formula, symmetry, system, method, remark, result
rhombohedral GeTe, -, Re at the Ge position (Re(Ge)), r²SCAN+rVV10 with HSE06 band edges, a charge may not be stable; this method missed its lab check on levels, ZPL energy for electron capture by the +1 charge state 0.40 eV; relaxation energy for electron capture in charge state +1 0.08 eV; PL band width W(300 K) for electron capture by the +1 state 0.15 eV
the gas-phase dissociative electron attachment e⁻ + OsO → Os + O⁻, -, -, B2GP-PLYP-D3(BJ)//ωB97X-D3(BJ), not checked against measurements; a ground state's spin is unsure; lacks the spin-orbit correction, thermochemical threshold Eth(0 K) 3.75 eV
amorphous SiO2 surface carrying 4.1 × 10¹⁴ OH/cm², -, "band of the scissor of CH2 bonded to C and N (mixed with the antisymmetric deformation of CH3 bonded to N; the higher in wavenumber of 2 such; one mode per cell) at the reacting site before the step O-H* + O-Hf(NEtMe)3* → (O)2Hf(NEtMe)2* + HNEtMe (earlier: Hf(NEtMe)4 binds at O-H and loses NEtMe as HNEtMe), slab model with a cell area of 1.5 nm²", rev-vdW-DF2, "such values missed their lab check in r2SCAN+rVV10; one small patch, and a learned potential made the glass", wave number (harmonic) 1465 cm^-1
amorphous InGaZnO4 with 6.9 OH per nm², -, "reaction O-H* + O-Sn(NMe2)3* → (O)2Sn(NMe2)2* + HNMe2 (later ligand exchange; following O-H* + Sn(NMe2)4 → O-Sn(NMe2)3* + HNMe2; the grafted Sn is bonded to two O of the surface), 1.16 nm² cell", r²SCAN+rVV10, not checked against measurements; one patch of a glass that a learned potential made, "reaction energy including product desorption, at the best site found 1.57 eV"
"In-Ga-Zn oxide (amorphous, 1:1:4 metal atomic ratio)", -, "Ga atom (bonded to 4 O at 1.82 to 1.89 Å), quenched, defect-free, sample ID 2", HSE06 on r²SCAN geometries, such values missed their lab check; a learned potential made the glass, ⁷¹Ga quadrupole coupling constant (C_Q) 12.1 MHz
amorphous Ga-Zn mixed oxide with a molar Ga-to-Zn ratio of 5:1, -, "Ga atom (neighbours O at 1.81, 1.85, 1.91 and 1.98 Å; nearest metal Zn at 2.95 Å; 2.09 Å from the defect) at an O vacancy (charge +1; the missing O was bonded to 2 Ga and 1 Zn; nearest metals Ga at 1.8 Å, Ga at 2.1 Å, Zn at 2.4 Å, Ga at 2.8 Å and Ga at 3.2 Å)", LAK on r²SCAN geometries, a learned potential made the glass; this form is never the stable one in HSE06, s-orbital spin population in the atom's PAW sphere 0.007 electrons; p contribution to the atom's net spin in its projector augmented-wave (PAW) sphere 0.003 electrons; net spin of d character in the atom's projector augmented-wave sphere 0.003 electrons
YWC2, "Pnma, no. 62", r2SCAN-optimized geometry with lattice parameters b < a < c, PBEsol, -, Sharvin conductance per unit area through the (111) plane 0.372 ×10¹⁵ S/m²
reaction Ru(dmpd)2* + H* → Ru(dmpd)* + Hdmpd* on Ru(10-15), -, "Hdmpd: 2,4-dimethyl-1,3-pentadiene, dmpd: 2,4-dimethylpentadienyl", harmonic transition-state theory on RPBE//rev-vdW-DF2, "only an estimate, as no saddle converged", "200 °C forward rate constant per site at unit coverages, log10(k/s⁻¹) -2.6; 300 °C forward rate constant per site at unit coverages, log10(k/s⁻¹) 0.3; 400 °C forward rate constant per site at unit coverages, log10(k/s⁻¹) 2.3; log10(k_rev/s⁻¹) at 300 °C, per site at unit coverages -19.3"